DFT results

| crystal | space group | functional | atomic volume [A^3/atom] |
|---|---|---|---|
| AgSb3Sn2 | #164 | r²SCAN | 27.0 |
| Ga3RuY | #221 | r²SCAN | 17.4 |